gaseous Ir(C2H4), name: (ethylene)iridium | ωB97M-V//ωB97X-D3(BJ) | Ir 5d component of the MO emptied upon vertical ionization 60 % | Ir 6s component of the MO emptied upon vertical ionization 33 % | C 2p component of the MO emptied upon vertical ionization 6 % | RMS radius of the vertically ionized orbital 1.4 Å